monoclinic Mg3O4Zn in C2/m, monoclinic by PBEsol -> E_form -2.43 eV/atom
rhombohedral Cd7S5SeTe in R3m, rhombohedral by HSE06 -> theoretical band gap E_g 0.00 eV
orthorhombic GaO6Sc3 in Cmc21, orthorhombic, under 12 GPa by HSE06 -> theoretical band gap E_g 5.92 eV
Mg5S3Se2 in Cm by PBEsol -> E_form -1.33 eV/atom
cubic C4Hf3Mo in Pm-3m, cubic by PBEsol (remark: without LO-TO splitting) -> highest optical phonon frequency at Γ 591 cm-1
tetragonal Hf2RhZr in P4/mmm, tetragonal, +0.8% [110] uniaxial strain by HSE06 -> theoretical band gap E_g 0.00 eV
rhombohedral NbPdS2 in R-3m, rhombohedral by SOGGA -> electronic density of states near the Fermi level (within about 0.2 eV) 0.294 states/eV per atom, average v_F 5.106 10⁵ m/s
monoclinic BaNbO6Ta in Cm, monoclinic by r2SCAN+SOC -> atomic volume 15.7 Å^3/atom
hexagonal MoTe2 in P-6m2, hexagonal, +2% (0001) biaxial strain by LDA -> energy difference ΔE with respect to the unstrained lattice 9.316 meV atom⁻¹, half-trace of the in-plane stress tensor (compression negative) 2.786 GPa
tetragonal Ba3S4Sr in P4/mmm, tetragonal by HSE06 -> theoretical minimum direct band gap 3.165 eV
trigonal Ca2MgTe3 in P-3m1, trigonal by r2SCAN+D4 -> total (electronic + ionic) dielectric constant 14.0
In4AlAs3Sb2 in R3m, -1.5% biaxial strain in the (0001) plane by TM -> theoretical band gap E_g 0.00 eV